First-principles data

Q: What does DFT (PBEsol) give for Sn3GeO8 (P2/m, No. 10)?
A: The average distance between Sn and its 6 nearest neighbours is 2.060 Å.

Task: estimate the r2SCAN+D3(BJ) result for Hf2SnS2Se4 (Cm, No. 8).
Answer: average distance between Sn and its 6 nearest neighbours 2.642 Å and average distance between Hf and its 6 nearest neighbours 2.638 Å

Task: estimate the r2SCAN meta-GGA result for SnBiSbTe4 (C2/m, No. 12).
Answer: average distance between Sn and its 6 nearest neighbours 3.094 Å

Q: What does DFT (PBE) give for MgSn4Se3Te2 (Cm, No. 8)?
A: The average distance between Sn and its 6 nearest neighbours is 3.106 Å.